Calculated properties

formula; symmetry; case; functional; remark; result
bare Co(0001); -; "band of the Mo-Cl stretch of Cl bonded to Co and Mo (mixed with the symmetric Co-O stretch of O bonded to two Co and Mo; 2 modes per cell) at the reacting site after the step MoO2Cl2 → MoOCl2* + O*, 0.8 nm² cell"; r2SCAN+rVV10; "such values missed their lab check in r2SCAN+rVV10; the product may have lower forms"; intensity-weighted mean harmonic frequency 322 cm-1
Si(001)-(2×1):H surface; -; "band of the bend of SiH bonded to two Si and Sn (the higher in wavenumber of 2 such; one mode per cell) at the reacting site after the step H* + H* → H2(g) (at neighbouring atoms of two dimers in one row (Si-H and Sn-H)), in-plane cell area of 2.4 nm²"; DFT-PBEsol; the product may have lower forms; vibrational frequency in the harmonic approximation 591 cm-1
hydroxylated α-Al2O3(0001) surface with 15.3 bridging OH groups per nm²; -; band of the O-H stretch of hydrogen-bonded OH bonded to two Al (one mode per cell) at the reacting site before the step O-H* + Si(nPr)Cl3 → O-Si(nPr)Cl2* + HCl, in-plane cell area of 1.4 nm²; r2SCAN+rVV10; such values missed their lab check in r2SCAN+rVV10; "vibrational frequency in the harmonic approximation 3584 cm-1; harmonic wavenumber with deuterium substituted for hydrogen 2609 cm-1"
NH2/NH-terminated amorphous Si3N4 (4.3 NH2/nm², 4.3 NH/nm²); -; "band of the rock of NH2 bonded to Si (mixed with the motion of the slab's own bonds; the higher in wavenumber of 2 such; one mode per cell) at the reacting site before the step N-H* + HfCl4 → N-HfCl3* + HCl, in-plane cell area of 1.2 nm²"; r2SCAN+rVV10; "such values missed their lab check in r2SCAN+rVV10; one small patch, and a learned potential made the glass"; "vibrational frequency in the harmonic approximation 951 cm-1; harmonic wavenumber with deuterium substituted for hydrogen 729 cm-1"
4H-SiC; P63mc; magnesium-titanium pair (Mg_Si–Ti_Si), 4H polytype, charge -2, C1 symmetry, local vibrational mode: the 3rd highest of 5, mostly of atoms other than the defect's Mg, in a phonon gap; RPBE at r2SCAN's lattice; its lab check passed, but had no case like this; vibrational frequency in the harmonic approximation 695 cm-1
a-HfO2 terminated by OH at an areal density of 6.7 nm⁻²; -; band of the symmetric Hf-O stretch of O bonded to two Hf (one mode per cell) at the reacting site after the step O-H* + O-HfCl3* → (O)2HfCl2* + HCl (earlier: HfCl4 binds at O-H and loses Cl as HCl), in-plane cell area of 1.2 nm²; DFT-PBEsol; "such values missed their lab check in r2SCAN+rVV10; one small patch, and a learned potential made the glass; the product may have lower forms"; vibrational frequency in the harmonic approximation 598 cm-1
pristine Mo(110); -; "band of the bend of CH bonded to two C and N (the higher in wavenumber of 2 such; 2 modes per cell) at the reacting site after the step SiH3(NiPr2) → SiH3* + NiPr2*, in-plane cell area of 1.1 nm²"; rev-vdW-DF2; "such values missed their lab check in r2SCAN+rVV10; the product may have lower forms"; intensity-weighted mean harmonic frequency 1293 cm-1
monoclinic ZrO2; -; oxygen-oxygen pair (O_i–O_i), charge +1, at a 3-fold site of O, C1 symmetry, local vibrational mode: the 2nd highest of 2, mainly a stretch of O-O; RPBE at r2SCAN's lattice; its lab check passed, but had no case like this; vibrational frequency in the harmonic approximation 891 cm-1